First-principles data

formula  symmetry  case  theory  Os Mössbauer quadrupole coupling constant e²qQ [mm/s]  electric field gradient V_zz at Os [×10²¹ V/m²]  Os quadrupolar asymmetry parameter η_Q
Ca2Os2I  P6_3/mmc, No. 194  189Os Mössbauer spectroscopy  r2SCAN+rVV10  6.18  8.67  0.00